Computed values

Within PBEsol (partly with r2SCAN force constants) + T-matrix and Boltzmann transport, a silicon dopant on an oxygen site in monoclinic Ga2O3 (1×10²⁰ cm⁻³ neutral defects, Si relaxed away from the ideal threefold O position shared by two Ga-centered tetrahedra, mean over all directions) (remark: the same calculation in r2SCAN missed its lab check) is found to have a phonon heat conductivity at a temperature of 200 K of 19.5 W m-1 K-1, a phonon heat conductivity at a temperature of 400 K of 10.1 W m-1 K-1 and a phonon heat conductivity at a temperature of 600 K of 6.91 W m-1 K-1.